DFT results

With HSE06 on r2SCAN geometries, we obtain for an O atom (bonded to 2 In, 1 Ga and 1 Zn at 1.83 to 2.28 Å) in low-density non-crystalline InGaZnO₄ (mass density 4.75 g/cm³) (no defects, quench #2) (remark: such values missed their lab check; a learned potential made the glass; the sign means little, as η is near 1) an oxygen-17 quadrupolar coupling C_Q of 4.32 MHz.
Calculations on an O atom (bonded to 3 Ga; 3.43 Å from the defect) at an O vacancy (charge +2; the missing O was bonded to 3 Ga; nearest metals Ga at 2.4 Å, Ga at 2.4 Å, Ga at 3.0 Å, Ga at 3.2 Å and Ga at 3.5 Å) in amorphous Ga2O3 with HSE06 on r2SCAN geometries (remark: such values missed their lab check; a learned potential made the glass; includes a lasting rearrangement of the glass) yield an oxygen-17 quadrupolar coupling C_Q of 6.17 MHz.
With r2SCAN meta-GGA, we obtain for an O atom (bonded to 1 In and 2 Ga at 1.87 to 2.24 Å) in amorphous indium gallium oxide with an atomic In:Ga ratio of 1:1 (no defects, quench #3) (remark: such values missed their lab check; a learned potential made the glass) an oxygen-17 quadrupolar coupling C_Q of 5.57 MHz and a ηQ of 0.50.
With r2SCAN with semicore states, we obtain for an O atom (bonded to 3 In and 1 Ga at 1.87 to 2.51 Å) in amorphous phase of In-Ga-Zn-O with 3:1:1 cation stoichiometry (no defects, quench #2) (remark: such values missed their lab check; a learned potential made the glass) an oxygen-17 quadrupolar coupling C_Q of 3.25 MHz.
With r2SCAN meta-GGA, we obtain for an O atom (bonded to 1 Ga and 3 Zn; 3.46 Å from the defect) at an O vacancy holding one H (charge -1; as H on metal; the missing O was bonded to 1 Ga and 3 Zn; nearest metals Ga at 1.5 Å, Zn at 1.7 Å, Zn at 1.8 Å, Zn at 2.0 Å and Ga at 3.3 Å) in amorphous gallium zinc oxide with an atomic Ga:Zn ratio of 1:1 (remark: such values missed their lab check; a learned potential made the glass; metals trap two of the electrons, and in HSE06 such forms are almost never as stable as charge +1) an oxygen-17 quadrupolar coupling C_Q of -3.04 MHz and a ηQ of 0.79.
With LAK on r2SCAN geometries, we obtain for an O atom (bonded to 2 In, 1 Ga and 1 Zn; 2.62 Å from the defect) at interstitial H (charge -1; as a hydroxyl; nearest metals Zn at 2.4 Å, Zn at 2.7 Å, In at 2.7 Å, In at 2.7 Å and In at 2.8 Å) in amorphous In-Ga-Zn oxide (In:Ga:Zn = 1:3:6) (remark: such values missed their lab check; a learned potential made the glass; metals trap two of the electrons, and in HSE06 such forms are almost never as stable as charge +1; includes a lasting rearrangement of the glass) an oxygen-17 quadrupolar coupling C_Q of 1.37 MHz.
Calculations on an O atom (bonded to 3 In and 1 Zn; 3.51 Å from the defect) at interstitial H (charge -1; as a hydroxyl; nearest metals Zn at 2.3 Å, Zn at 2.4 Å, In at 2.5 Å, In at 2.7 Å and In at 3.3 Å) in amorphous phase of In-Ga-Zn-O with 2:1:2 cation stoichiometry with r2SCAN meta-GGA (remark: such values missed their lab check; a learned potential made the glass; metals trap two of the electrons, and in HSE06 such forms are almost never as stable as charge +1; includes a lasting rearrangement of the glass) yield an oxygen-17 quadrupolar coupling C_Q of -2.89 MHz and a ηQ of 0.30.
With r2SCAN meta-GGA, we obtain for an O atom (bonded to 1 In and 2 Ga; 3.28 Å from the defect) at interstitial H (charge +1; as a hydroxyl; nearest metals In at 2.6 Å, In at 2.7 Å, In at 2.7 Å, Zn at 2.9 Å and Ga at 3.0 Å) in amorphous phase of In-Ga-Zn-O with 3:1:2 cation stoichiometry (remark: such values missed their lab check; a learned potential made the glass; the structure isn't a minimum in HSE06) an oxygen-17 quadrupolar coupling C_Q of 5.42 MHz and a ηQ of 0.35.